DFT results

r2SCAN+rVV10 gives a gain peak (mostly the umbrella of CH3 bonded to C) in the infrared difference spectrum (after less before, reacting groups only, field normal to the surface, 20 cm-1 line width) of the step AlMe2(OiPr) → AlMe(OiPr)* + Me* on bare ruthenium (0001) substrate (computational cell 1.0 nm² in area) (remark: such values missed their lab check in r2SCAN+rVV10; the product may have lower forms) an ω_harm of 1391 cm-1.